DFT results

DFT-r2SCAN run on TiRhCu2 (I4/mmm) finished: lattice constant a = 3.573 angstrom, cell length c = 8.161 angstrom
DFT-r2SCAN run on HfZr2Ag, (110) film, about 9 Å thick, with Nb for the outermost Zr finished: D(E) averaged from about 0.2 eV below to about 0.2 eV above EF = 1.262 states/eV per atom
DFT-r2SCAN run on K2Ag2TiS4 (C222) finished: lattice constant a = 5.942 angstrom, cell parameter along the b axis = 12.98 angstrom, cell length c = 5.910 angstrom
rMS-RPBEl run on YZnRhGe2 (I-4m2) finished: D(E) averaged from about 0.2 eV below to about 0.2 eV above EF = 0.384 states/eV per atom